PrNiSi [I41md] was studied in DFT-r2SCAN, where its ΔEf equals -0.73 eV atom⁻¹.
Sb5Te4 [P-3m1] was studied in r2SCAN+D4, where its ΔEf equals -0.03 eV atom⁻¹.
Within r2SCAN+rVV10, trigonal Sr₆Ca₂YO₉ [P-31m, #162] is found to have a ΔEf of -3.09 eV atom⁻¹.
Within DFT-r2SCAN, SrAl4C2N2 [P42/m] is found to have a ΔEf of -0.82 eV atom⁻¹.
Within DFT-r2SCAN, Pb2ScSbO6 [R3] is found to have a ΔEf of -2.03 eV atom⁻¹.
When Fe3Si (Fm-3m) is measured, the formation enthalpy is -93.72 kJ/mol. Within DFT-r2SCAN, cubic triiron silicide [Fm-3m, #225] is found to have a ΔEf of -0.20 eV atom⁻¹.
Within DFT-r2SCAN, monoclinic Sc₂B₄O₉ [C2, #5] is found to have a ΔEf of -2.94 eV atom⁻¹.
LiTe3 [Im-3m] was studied in r2SCAN+rVV10, where its ΔEf equals -0.43 eV atom⁻¹.
cubic Cd₄As₂Br₃ [Pa-3, #205] was studied in r2SCAN+rVV10, where its ΔEf equals -0.61 eV atom⁻¹.
monoclinic Sc₄SiTe₃ [P2/c, #13] was studied in DFT-r2SCAN, where its ΔEf equals -1.24 eV atom⁻¹.
As3Se2 [R-3m] was studied in r2SCAN+rVV10, where its ΔEf equals -0.02 eV atom⁻¹.
Within r2SCAN+rVV10, orthorhombic Ba₂TbInSe₅ [Cmc2₁, #36] is found to have a ΔEf of -1.94 eV atom⁻¹.
Within r2SCAN+rVV10, tetragonal Cu₂Be₃Te₄ [P-4m2, #115] is found to have a ΔEf of -0.22 eV atom⁻¹.
When Ca3Cr2Si3O12 (Ia-3d) is measured, the formation enthalpy is -6034.6 kJ/mol (uvarovite, 298 K). uvarovite garnet Ca₃Cr₂Si₃O₁₂ was studied in DFT-r2SCAN, where its ΔEf equals -3.09 eV atom⁻¹.
FeTaO4 [I41md] was studied in r2SCAN+U, where its ΔEf equals -2.57 eV atom⁻¹.
Within DFT-HSE06, hexagonal CaMg₄SnBi₂ [P6₃/mmc, #194] is found to have a ΔEf of -0.48 eV atom⁻¹.
tetragonal magnesium tantalate [P4₂/mnm, #136] was studied in r2SCAN+rVV10, where its ΔEf equals -3.19 eV atom⁻¹.
Measurements on BiCuSe2 (phase not stated) find a formation enthalpy of -0.2744 eV/atom (298 K, EMF). Within r2SCANh, BiCuSe2 [R-3m] is found to have a ΔEf of -0.23 eV atom⁻¹.
Within DFT-r2SCAN, tetragonal AgSb₂As [P4mm, #99] is found to have a ΔEf of 0.13 eV atom⁻¹.
In the lab, InTe (I4/mcm) shows a formation enthalpy of -17.2 kcal/mol (298 K). Within r2SCAN+rVV10, cubic indium monotelluride [Fm-3m, #225] is found to have a ΔEf of -0.39 eV atom⁻¹.
Within DFT-r2SCAN, triclinic HfB₂O₅ [P-1, #2] is found to have a ΔEf of -3.02 eV atom⁻¹.
tetragonal Fe₅Co₅Al₆Si₄ [I-4, #82] was studied in DFT-r2SCAN, where its ΔEf equals -0.41 eV atom⁻¹.
Within r2SCAN+rVV10, TlBiTe2 [R-3m] is found to have a ΔEf of -0.34 eV atom⁻¹.
MgBe3 [Pm-3m] was studied in DFT-PBEsol, where its ΔEf equals 0.45 eV atom⁻¹.